Simulation summary

HSE06 gives a regular Ge-Ge bond with added H and OH near the interface of GeO2 on Ge(001) (z = 1.1 Å into Ge, with z = 0 at interface 1) (remark: one site in one model; a lower structure may be missing; not checked against measurements) a binding energy (positive if bound) relative to a free H atom and a free OH radical (charge 0 before and after) of 4.76 eV, a binding energy (positive if bound) relative to a free H atom and a free OH radical (Fermi level at the VBM of Ge) of 4.76 eV, a binding energy (positive if bound) relative to a free H atom and a free OH radical (Fermi level at mid-gap of Ge) of 4.76 eV and a binding energy (positive if bound) relative to a free H atom and a free OH radical (Fermi level at the CBM of Ge) of 4.76 eV.

r2SCAN+rVV10 predicts that a van der Waals homobilayer of CaI2 (twist angle θ = 0°, AbC BcA stacking) (stacking listed bottom to top, anions in uppercase) (remark: not checked against measurements) has an energy of the valence band top at the Gamma point measured from the vacuum level above of -7.001 eV, a contribution of layer 1 from the bottom to the valence band maximum of 50 %, a contribution of layer 2 from the bottom to the valence band maximum of 50 %, a CBM at M vs. vacuum (top surface) of -2.803 eV, a layer-projected weight of the conduction band minimum (CBM) on layer 1 from the bottom of 50 % and a layer-projected weight of the conduction band minimum (CBM) on layer 2 from the bottom of 50 %.

HSE06 gives Be_Ga–V_Ga in monoclinic gallium oxide (charge -1, spin 1/2, on the Ga site with 4 O at a mean 1.84 Å and the Ga site with 6 O at a mean 2.00 Å, about C1 symmetry, nucleus: Ga with 4 O at 1.80 to 1.97 Å, 2.78 Å from the atom with the most spin) (remark: this charge is never the stable one; the ground state is unsure; the isotropic part lacks core polarization) an A_iso(⁶⁹Ga) of -42.7 MHz and an axial hyperfine coupling constant b of ⁶⁹Ga (with A∥ = a + 2b) of 1.77 MHz.

r2SCAN gives an O atom (bonded to 3 Ga; 3.14 Å from the defect) at an O vacancy (charge 0; the missing O was bonded to 2 Ga and 1 Zn; nearest metals Ga at 1.7 Å, Ga at 1.7 Å, Zn at 2.8 Å, Ga at 3.2 Å and Ga at 3.3 Å) in non-crystalline In–Ga–Zn oxide with [In]:[Ga]:[Zn] = 1:3:2 (remark: not checked against measurements; a learned potential made the glass; with the core hole its sign may differ) an initial-state O 1s core-level shift (CLS) from the mean O binding energy in the defect-free film of 0.06 eV and an initial-state O 1s core-level binding energy shift relative to the same atom in the defect-free structure of 0.08 eV.

r2SCAN+rVV10 gives one He atom in non-crystalline SnO2 (at one cell's bottleneck, in a ring of 5 Sn and 5 O atoms, centred 1.44 Å from the nearest atom of the undisturbed glass, closest contact He to O 1.98 Å) (remark: not checked against measurements; a learned potential made the glass) an E_a for permeation (highest transition state on the easiest route through the glass vs. the free gas) of 1.67 eV, a migration energy E_m (deepest site to the peak of the lowest-barrier path across the glass) of 1.70 eV and a zero-point vibrational energy correction to the permeation barrier height of 0.08 eV.

PBE0-D3(BJ)/SMD//B3LYP-D4 gives H3PO4 attack with Si–N bond breaking at the SiF2-NH site of a SiF2NH(SiH2NH)3 ring cluster representing silicon nitride in aqueous medium (3 additional H2O treated explicitly, etchant at 1 mol dm⁻³, associative route as a second alternative to the lowest found) (remark: this method missed its lab check; ωB97M-V's Si-N barriers are far below those from measured etch rates) a ΔG‡(25 °C, largest rise from reactants or any earlier minimum) of 51.5 kJ/mol.

r2SCAN predicts that Mo diffusion via vacancies in hafnium in P63/mmc (occupying the Hf lattice site, associated with a missing Hf atom) (remark: not checked against measurements) has a migration barrier within the (001) plane of 0.68 eV, an upper bound on the migration barrier for three-dimensional diffusion of 0.74 eV, a highest transition-state energy among the impurity hops, referenced to the ground-state impurity–vacancy complex of 0.68 eV and a solute–vacancy binding energy (positive = attractive) of 0.16 eV.

r2SCAN molecular dynamics gives the recoil ejection of GeH from the surface of Si0.5Ge0.5(100)-(2×1):H surface with one H bonded to each dimer atom (kick 50° from the outward normal at a random open azimuth to the group GeH as a whole, which has 2 Ge-Ge and 1 Ge-Si bonds to the surface and whose Ge lies 1.45 Å below the highest atom, 1.22 nm² cell at 0 K, one trajectory after a recoil of 9.039 eV) a F_restoring on GeH at t = 205.89 fs of 0.54 eV/Å, a F_restoring on GeH at t = 269.44 fs of 0.03 eV/Å and a F_restoring on GeH at t = 344.25 fs of -0.14 eV/Å.